Simulation summary

## cubic Ta3Al3C in Fd-3m
DFT-r2SCAN results
rms displacement along one axis at 298 K (Ta): 0.056 Å
rms displacement along one axis at 298 K (Al): 0.068 Å
rms displacement along one axis at 298 K (C): 0.061 Å